Calculated properties

Compound; Symmetry; Method; Result
Al2 Co15 Y2; R-3m; r²SCAN; "states at the Fermi level per eV per atom of its element (Y 4d) 0.37; states at the Fermi level per eV per atom of its element (Co 3d) 0.66; states at the Fermi level per eV per atom of its element (Al 3p) 0.27"
Np3 O12 Pa1 Rb4; C2/m; r²SCAN; volume 16 Å³ per atom
F2 I4 Rb2 U1; C2/m; r2SCAN+U; "effective density of valence states at 300 K 4.4e+19 per cm³; distance to the next valence band of its spin 0.20 eV; distance to the valence top of the other spin 0.58 eV"
Ca1 F6 Li1 Mo1; P42nm; r2SCAN+U; formation energy -3.3 eV per atom
Co2 Hf5 Pt1; I4/mcm; r²SCAN; "colour CIELAB (L*) 79; colour CIELAB (a*) 0.00; colour CIELAB (b*) 4; colour CIELAB (C*) 4"
Ga3 Hf3 Mo2; P63/mcm; r²SCAN; mean interband ε2 from 800 to 2500 nm 32
Mg1 Pd3 Zn3; R-3m; r²SCAN; "electrons per atom (filled shells, Pd 4d) 9.6; band centre from the Fermi level (filled shells, Pd 4d) -3.41 eV; electrons per atom (filled shells, Zn 3d) 10; band centre from the Fermi level (filled shells, Zn 3d) -7.39 eV"
Cr; Pm-3n; r²SCAN; "interband ε2 (3 eV) 29; interband ε2 (5 eV) 7.0"
Ti2Cr3Co; R-3m; r²SCAN; "magnetisation 0.27 T; spin polarisation at Fermi level 6 %"
P6 Sn1 Sr7; Ibam; HSE06; calculated band gap 1.7 eV
Cs2CeSe2Cl2; I4/mmm; r2SCAN+rVV10; "nearest neighbours (Ce–Cl) 2.75 Å; nearest neighbours (Ce–Se) 2.77 Å; nearest neighbours (Cs–Cl) 3.45 Å"
In3 O8 P2; I-43d; r²SCAN; "mean Bader basin volume (In) 16.3 Å³; mean Bader basin volume (P) 2.8 Å³; mean Bader basin volume (O) 15.0 Å³"
C12H18Cd3N12O2S4; P-1; r2SCAN+rVV10; "elastic constant (C11) 49.3 GPa; elastic constant (C12) 8.9 GPa; elastic constant (C13) 5.3 GPa; elastic constant (C22) 17.7 GPa; elastic constant (C23) 6.5 GPa; elastic constant (C33) 32.1 GPa"
Al1 Cr8 V3; P3m1; r²SCAN; "reflectance (450 nm) 63 %; reflectance (550 nm) 63 %; reflectance (633 nm) 61 %; reflectance (650 nm) 61 %"
YAsO4; P21/c; r2SCAN shifted to the HSE06 gap; "refractive index at long wavelengths 1.84; electronic permittivity 3.40; refractive index at 589 nm 1.87; birefringence at long wavelengths 0.063; birefringence at 589 nm 0.067; Abbe number 54"
Cr4 Se8 Si1; F-43m; r²SCAN; "electron density of states mass 0.25 m_e; effective density of conduction states at 300 K 3.1e+18 per cm³; distance to the next conduction band of its spin 0.68 eV; hole mass 4.8 m_e; hole density of states mass 7.8 m_e; effective density of valence states at 300 K 5.5e+20 per cm³"
Cl8 Mn1 Na3 Tl3; R-3m; r2SCAN+U+rVV10; sizes of spin moments (with spin-orbit coupling, Mn) 4.52 μB
Ca2Pd3Al4Si; P-4m2; r²SCAN; "electrons per atom (filled shells, Pd 4d) 9.4; band centre from the Fermi level (filled shells, Pd 4d) -3.79 eV; electrons per atom (filled shells, Al 3p) 2.3; band centre from the Fermi level (filled shells, Al 3p) -3.09 eV; electrons per atom (filled shells, Si 3p) 3.1; band centre from the Fermi level (filled shells, Si 3p) -3.64 eV"
Mg4 Y5 Zr1; P4/mmm; r²SCAN; formation energy 0.0 eV per atom
Rb3GePSe7; P-1; r2SCAN+rVV10; "elastic constant (C45) 0.0 GPa; elastic constant (C46) -0.2 GPa; elastic constant (C56) 1.4 GPa"
Fe3 Mg1 O12 Sr4; Im-3m; r2SCAN+U; "mean Bader charge (Sr) 1.63 e; mean Bader charge (Mg) 1.76 e; mean Bader charge (Fe) 1.97 e; mean Bader charge (O) -1.18 e"
Cs2TlPu3O12; C2/m; r2SCAN+U; formation energy -2.2 eV per atom
F6 Re1 Tl1; C2/m; r²SCAN; "effective density of valence states at 300 K 5e+20 per cm³; distance to the next valence band of its spin 0.03 eV; distance to the valence top of the other spin 2.15 eV"
Al7 Au3 Sm1; R-3c; r²SCAN; resistivity times mean free path along worst axis 67.1 ×10⁻¹⁶ Ω m²